r²SCAN+rVV10 run on short-circuited TiN(111)/Al0.67Sc0.33N(0001)/TiN(111) capacitor with a wurtzite film and Ti-terminated electrodes, 8 cation planes thick, ordered alloy with zigzag chains of the rarer cation, rock-salt TiN strained to fit the film, abrupt single-domain model, polarized from bottom to top, with one N moved from the film's outermost layer into the electrode at the top interface, one per 55 Å², neutral cell (remark: not checked against measurements; the electrode is strained by up to 5.6%) finished: distance from the removed atom's site to the nearest scandium after ionic relaxation = 2.28 Å, distance from the removed atom's site to the nearest aluminum after ionic relaxation = 1.95 Å, distance of the migrated N to its nearest Ti in the relaxed structure = 1.90 Å, distance from the moved N to the nearest N (after relaxation) = 1.30 Å